DFT-r2SCAN predicts that Fe2SnGe (P-3m1) (remark: the magnetic order is undecided) has a largest site-resolved magnetic moment of 2.64 μ_B, a volume magnetization μ_0M of 0.00 T, an abs(P(E_F)) of 0.00 % and a magnetic energy difference ΔE = E_other − E_FM (lowest-energy other order) of -4 meV per magnetic atom.
DFT-r2SCAN gives Mn2Rh2Al (I4/mmm) a largest site-resolved magnetic moment of 3.81 μ_B, a volume magnetization μ_0M of 0.00 T, an abs(P(E_F)) of 0.00 % and a magnetic energy difference ΔE = E_other − E_FM (lowest-energy other order) of -267.4 meV per magnetic atom.
DFT-r2SCAN predicts that LiGdHfO4 (Pnnm) (remark: the magnetic order is undecided) has a largest site-resolved magnetic moment of 6.85 μ_B, a volume magnetization μ_0M of 0.93 T and a magnetic energy difference ΔE = E_other − E_FM (lowest-energy other order) of 0.0 meV per magnetic atom.
r²SCAN+rVV10 predicts that ZrVTe4 (P-1) has a largest site-resolved magnetic moment of 2.26 μ_B, a volume magnetization μ_0M of 0.15 T, an abs(P(E_F)) of 41 % and a magnetic energy difference ΔE = E_other − E_FM (lowest-energy other order) of 23 meV per magnetic atom.